With transition-state theory on rev-vdW-DF2//r2SCAN+rVV10, we obtain for the reaction HfCpCl3 → HfCl3* + C5H5* (HfCpCl3 = trichloro(cyclopentadienyl)hafnium) on bare Co(0001) (0.84 nm² cell, gas at 10 Pa) (remark: this method missed its lab check on sticking probabilities; from a constrained structure, not a true saddle; with estimated vibrations) a log10 of the rate constant of the reaction from the adsorbed state in s⁻¹ (250 °C) of 4.8.
With transition-state theory on optB88-vdW//r2SCAN+rVV10, we obtain for the reaction MoCl5 → MoCl4* + Cl* at a full inhibitor layer of acetic acid (bound by AcOH + OH* → C2H3O2* + H2O; 4.1 per nm²), less one molecule per cell, on a-MoO3 surface (4.1 OH nm⁻²) representing the native oxide of molybdenum (supercell area 1.46 nm², p_gas = 10 Pa) (remark: not checked against measurements; from a constrained structure, not a true saddle; may be too low, as electrons probably enter the slab's coarsely sampled conduction band; one patch of a glass that a learned potential made; the reference layer relaxed to a lower form; with estimated vibrations) a log10 of the rate constant of the reaction from the adsorbed state in s⁻¹ (400 °C) of 10.4.
With transition-state theory on optB88-vdW//r2SCAN+rVV10, we obtain for the reaction Mo(CO)6 → Mo(CO)5* + CO* at a full inhibitor layer of acetic acid (bound by AcOH → C2H3O* + O* + ½ H2; 3.9 per nm²) on bare molybdenum(110) (supercell area 1.54 nm², p_gas = 10 Pa) (remark: not checked against measurements; from a constrained structure, not a true saddle; other bonds change too; with estimated vibrations) a log10 of the rate constant of the reaction from the adsorbed state in s⁻¹ (250 °C) of -3.2.
With transition-state theory on rev-vdW-DF2//r2SCAN+rVV10, we obtain for the reaction GeCl4 → GeCl3* + Cl* (with one of the surface's OH pulled off it and onto the Ge, so that the unit has no bond to the surface) on amorphous Al2O3 with 7.2 OH per nm² (1.11 nm² cell, gas at 10 Pa) (remark: this method missed its lab check on sticking probabilities; a lower path may exist; includes a surface proton's move; one patch of a glass that a learned potential made; the saddle may be that of another motion; the slab has a lower form; with estimated vibrations) a log10 of the rate constant of the reaction from the adsorbed state in s⁻¹ (250 °C) of 5.1.
With transition-state theory on HSE06-D3(BJ)//r2SCAN+rVV10, we obtain for the reaction MoO2(acac)* + H2 → (MoO2(acac)·H2)* (with its H-H bond parted) on hydroxylated monoclinic ZrO2(-111), with 4.5 bridging OH per nm², carrying the product of O-H* + MoO2(acac)2 → O-MoO2(acac)* + Hacac (supercell area 1.33 nm², p_gas = 10 Pa) (remark: not checked against measurements; a lower path may exist; with estimated vibrations) a log10 of the rate constant of the reaction from the adsorbed state in s⁻¹ (250 °C) of -3.1.
Calculations on the reaction RuCpEt(CO)2 → Ru(C5H5)Et(CO)* + CO (RuCpEt(CO)2 = dicarbonyl(cyclopentadienyl)(ethyl)ruthenium) at a full inhibitor layer of bis(dimethylamino)dimethylsilane (bound by SiMe2(NMe2)2 + H* → SiC4H12N* + C2H7N; 2.1 per nm²) on amorphous SiO2 surface with an OH density of 4.1 nm⁻² (supercell area 1.45 nm², p_gas = 10 Pa) with transition-state theory on optB88-vdW//r2SCAN+rVV10 (remark: not checked against measurements; from a constrained structure, not a true saddle; one patch of a glass that a learned potential made; the slab has a lower form; with estimated vibrations) yield a log10 of the rate constant of the reaction from the adsorbed state in s⁻¹ (250 °C) of -13.2.
With transition-state theory on optB88-vdW//r2SCAN+rVV10, we obtain for the reaction O-[C3H9Si]* + HfCl4 → O-HfCl3* + [C3H9Si]Cl at a full inhibitor layer of (dimethylamino)trimethylsilane (bound by SiMe3(NMe2) + H* → SiC3H9* + C2H7N; 3.1 per nm²), less one molecule per cell, on hydroxylated m-HfO2(-111) (2.3 terminal OH/nm², 2.3 bridging OH/nm²) (supercell area 1.31 nm², p_gas = 10 Pa) (remark: not checked against measurements; the reference layer relaxed to a lower form; with estimated vibrations) a log10 of the rate constant of the reaction from the adsorbed state in s⁻¹ (250 °C) of -0.3.
Calculations on the reaction MoO2Cl2 → MoO2Cl* + Cl* at a full inhibitor layer of butanethiol (bound by BuSH → C4H9S* + ½ H2; 5.7 per nm²) on Ru(0001) + (2×2)-O_hcp at θ = 1/4 (supercell area 1.76 nm², p_gas = 10 Pa) with transition-state theory on rev-vdW-DF2//r2SCAN+rVV10 (remark: not checked against measurements; from a constrained structure, not a true saddle; the inhibitors move aside, over an unknown barrier; the top may be a constrained point on the way into the layer; with estimated vibrations) yield a log10 of the rate constant of the reaction from the adsorbed state in s⁻¹ (400 °C) of -1.8.